Simulation summary

[r2SCAN] K15BiO4(PO4)4 (I-4): V/N = 17.4 Å³ per atom